First-principles data

When the (11-20) surface of SnGeSSe in R3m (6.0 Å film) is calculated with PBE0@PBE, the electron affinity χ is 3.69 eV.
When a sheet of MoSe2 is calculated with DFT-HSE06, the electron affinity χ is 3.50 eV.
We ran DFT-r2SCAN on a sheet of BN and found that its electron affinity χ is 0.80 eV.
When a (010)-oriented surface of BiK₂SbTe₄ in #12 (11.2 Å film) is calculated with DFT-PBEsol, the electron affinity χ is 3.45 eV.
We ran LDA+U on a 2D sheet of CdCl2-type nickelous chloride (1 layer) and found that its electron affinity χ is 4.94 eV.
When a (010)-oriented surface of ordered Hf₀.₅Zr₀.₅O₂ in #59 (7.1 Å film) is calculated with DFT-PBEsol, the electron affinity χ is 2.37 eV.
We ran DFT-HSE06 on a 2D sheet of S₄SnZr and found that its electron affinity χ is 6.13 eV.
We ran HSE06@PBE on a (010) thin film of Al₂GaP₃ (about 12 Å thick ({110} on the underlying cubic axes), with N for the outermost P) and found that its electron affinity χ is 3.72 eV.
We ran DFT-PBE on a (110)-oriented surface of Cd₃SSe₂ in #36 (8.5 Å film) and found that its electron affinity χ is 4.32 eV.
We ran HSEsol on a (110) thin film of zinc monosulfide (ZnS) (about 10 Å thick, with Te for the outermost S) and found that its electron affinity χ is 3.16 eV.
When a (001)-oriented surface of alpha-cristobalite silicon(IV) oxide in #92 (12.4 Å film) is calculated with DFT-r2SCAN, the electron affinity χ is 4.13 eV. Measurements on SiO2 (phase not stated) find an electron affinity of 0.9 eV.
When the (001) surface of LuAgSe2 in P212121 (13.4 Å film) is calculated with DFT-PBEsol, the electron affinity χ is 4.78 eV.
When a 2D sheet of ordered W₀.₅Mo₀.₅Se₂ in #51 (2 layers) is calculated with HSE06@PBE, the electron affinity χ is 3.52 eV.
When the (110) surface of zinc-blende MgSe in F-43m (12.6 Å film) is calculated with DFT-r2SCAN, the electron affinity χ is 3.13 eV.
When a (111)-oriented surface of calcium dichloride (CaCl₂) in #225 (7.6 Å film) is calculated with PW91, the electron affinity χ is 2.26 eV.
We ran DFT-r2SCAN on a (001)-oriented surface of cubic nickel diphosphide in #205 (13.5 Å film) and found that its electron affinity χ is 4.97 eV.